First-principles data

Calculations on LaY3N4 (P2/c) with r2SCAN shifted to the HSE06 gap yield a static refractive index n(0) of 2.98, a clamped-ion dielectric permittivity ε(∞) of 8.87, a refractive index at 589 nm of 2.84, a long-wavelength birefringence of 0.035, an optical birefringence at 589 nm of 0.061 and a direct absorption onset at α = 1 μm⁻¹ of 1.14 eV.